Calculations on a fluorine interstitial defect complexed with hafnium-site calcium in monoclinic hafnia (net spin moment: 1 μB for charge -2, 0 μB for charge -3, metastable defect configuration for charge -3) with DD-r2SCAN (remark: one charge is never the lowest (negative U); the host also self-traps holes; from an extrapolated curve; such barriers missed their lab check, and real ones can be far lower) yield a classical barrier for hole capture at charge state -3 (configuration-coordinate diagram) of 0.39 eV.